Simulation summary

Crystal	Symmetry	System	Method	Remark	Marcus barrier for hole capture in charge state -1 [eV]
diamond cubic Si	Fd3̄m	In_Si-Zn_Si, total spin moment of 1 μB in the 0 charge state and 0 μB in the -1 charge state	HSE06	other motions may carry the capture; such barriers missed their lab check, and real ones can be far lower	0.23